{"compound": "fcc Au (111) on top of cubic Ge (111), fit 3", "method": "r2SCAN+rVV10 with HSE06 band edges", "remark": "this method failed a lab check: a barrier's change between two metals on one substrate", "electron barrier [eV]": 0.774, "hole barrier [eV]": -0.103, "experiment": "Au on Ge: Schottky barrier for electrons 0.59 eV (300 K, n-type, highest reported value), Schottky barrier for holes 0.07 eV"}
{"compound": "hexagonal CuScO₂ (112̄2) grown on cubic ZnSe (110), fit 2", "method": "r2SCAN+rVV10", "work of separation [J/m²]": 0.887, "shortest distance across [Å]": 1.92, "interface dipole [eV]": -0.573}
{"compound": "Pm-3m KMgF3(100) on P4/nmm BiOBr(001)", "method": "r2SCAN+rVV10 with HSE06 band edges", "valence offset (film less substrate) [eV]": -1.06, "conduction offset (film less substrate) [eV]": 5.95}
{"compound": "cubic Sc₃InN (110) grown on SiC (110) [F4̄3m]", "method": "r2SCAN+rVV10", "shortest distance across [Å]": 2.17, "interface dipole [eV]": -2.27}
{"compound": "film of trigonal GaPO₄ (0001) on cubic Si (111)", "method": "r2SCAN+rVV10 with HSE06 band edges", "valence offset (film less substrate) [eV]": -4.32, "conduction offset (film less substrate) [eV]": 1.28}
{"compound": "orthorhombic ScGe (010) grown on cubic SrTiO₃ (100)", "method": "r2SCAN+rVV10", "shortest distance across [Å]": 2.38, "interface dipole [eV]": -0.971}
{"compound": "cubic ScSb (100) grown on orthorhombic Na₂PtO₂ (010)", "method": "r2SCAN+rVV10", "shortest distance across [Å]": 2.14, "interface dipole [eV]": 1.74}
{"compound": "P63/mmc Mg(0001) on R3m BaTiO3(11-20)", "method": "r2SCAN+rVV10", "remark": "this method failed a lab check: work of separation", "work of separation [J/m²]": 1.21}